compound & symmetry & theory & K$_0$ [GPa] & lab value \\
\hline
orthorhombic Er$_4$GeTe$_3$ & Cmmm & r²SCAN+rVV10 & 71 & - \\
Tb6FeBi2 & P-62m & r2SCAN & 57 & - \\
Ti6ON2 & P-31m & r2SCAN & 193 & - \\
Sc2AgAl & P4/mmm & r2SCAN & 85 & - \\
orthorhombic LaAuO$_3$ & Pbcm & r2SCAN & 116 & - \\
413 MAX phase AlTi$_4$N$_3$ & - & r2SCAN & 213 & bulk modulus 216 GPa (MAX phase) \\
hexagonal In$_2$Bi & P6$_3$/mmc & PBEsol & 44 & - \\
orthorhombic Ti$_3$Al$_5$ & Pmmm & r2SCAN & 118 & - \\
monoclinic In$_4$Sb$_2$Se$_9$ & P2$_1$/m & r²SCAN+rVV10 & 29 & - \\
Ti2WIn & P4/mmm & r2SCAN & 145 & - \\
ZrIrSi & Pnma & r2SCAN & 215 & - \\
rhombohedral Au$_2$Sb$_3$ & R$\bar{3}$m & r²SCAN+D4 & 75 & - \\
cubic Ti$_2$MoZn & Fm$\bar{3}$m & r2SCAN & 155 & - \\
hexagonal Ca$_2$In & P6$_3$/mmc & r2SCAN & 31 & - \\
Rb4In2S5 & P-1 & r²SCAN+rVV10 & 22 & - \\
PbCN2 & Pnma & r²SCAN+rVV10 & 42 & - \\